First-principles data

With GGA-PBEsol, we obtain for TaNbV3 (Cm) (at 12 GPa) a near-Fermi-level density of states (DOS, window half-width ≈ 0.2 eV) of 1.439 states/eV per atom.